First-principles data

| crystal | case | method | remark | result |
|---|---|---|---|---|
| aqueous cleavage of the As-O bond of As(OH)2-OAs(OH)2 (a cluster model of the native oxide of a III-V compound of As) by acid hydrolysis with H3O⁺ | microsolvated by 3 extra waters, 1 mol/L etchant, associative route | ωB97M-V/C-PCM//B3LYP-D4 | this method missed its lab check; probably too high, as the hydronium must stay beside the bond | Gibbs energy of the reactant complex relative to the separated reactants (25 °C) 15.6 kJ/mol; Gibbs energy of the intermediate relative to the separated reactants (adduct, 25 °C) 67.0 kJ/mol; Gibbs energy of the product complex relative to the separated reactants (25 °C) 29.1 kJ/mol |
| Ge(OEt)4 adsorbed on α-cristobalite SiO2(101) with 4.9 single silanols per nm² | intact molecule, surface coverage 0.61 nm^-2 | HSE06-D3//r2SCAN+rVV10 | the same calculation in r2SCAN+rVV10 missed its lab check | adsorption energy (negative if bound) -1.32 eV |
| gas-phase dissociation GaMeI → GaI + CH3 | - | r2SCAN-D4//ωB97X-D3(BJ) | not checked against measurements | bond dissociation energy at 0 K 0.95 eV |
| gaseous GeMe2Br | name: bromodimethylgermanium | ωB97M-V//ωB97X-D3(BJ) | - | Ge 4p share of the orbital emptied by vertical ionization 50 %; Br 4p share of the orbital emptied by vertical ionization 14 %; Ge 4s share of the orbital emptied by vertical ionization 14 %; C 2p share of the orbital emptied by vertical ionization 12 %; H 1s share of the orbital emptied by vertical ionization 6 %; root-mean-square radius of the orbital emptied by vertical ionization 1.9 Å |
| Si–C bond scission by water in the low-k SiOCH cluster model Si(OH)2F–CH3 under aqueous conditions | neat H₂O, direct path not via an adduct, 3 added explicit H₂O | ωB97M-V/C-PCM//B3LYP-D4 | this method missed its lab check; the change with temperature is unreliable | log10 of the Eyring rate per bond in s⁻¹ (80 °C, in pure water) -16.9; log10 of the Eyring rate per bond in s⁻¹ (160 °C, in pure water) -13.1 |
| the gas-phase dissociation COI2⁺ → CI2 + O⁺ | - | ωB97M-V//ωB97X-D3(BJ) | not checked against measurements; unsure, as CCSD(T) disagrees | dissociation energy at 0 K 11.61 eV |
| reaction TiI* → Ti* + I* on Si/Ti-terminated C54-TiSi2(131) (axes a < b < c) | - | harmonic transition-state theory on RPBE//rev-vdW-DF2 | - | log10 of the forward rate constant in s⁻¹ (200 °C) 4.8; log10 of the forward rate constant in s⁻¹ (300 °C) 6.1; log10 of the forward rate constant in s⁻¹ (400 °C) 7.0; log10 of the backward rate constant in s⁻¹ (300 °C, per site at unit coverages) 12.3 |
| gas-phase dissociation guan⁻ → (CH3)2NC(N)NCH(CH3)2⁻ + iPr | parent molecule: the neutral radical of the N,N'-diisopropyl-2-dimethylamidoguanidinato ligand | ωB97M-V//ωB97X-D3(BJ) | not checked against measurements | dissociation energy at 0 K 3.19 eV |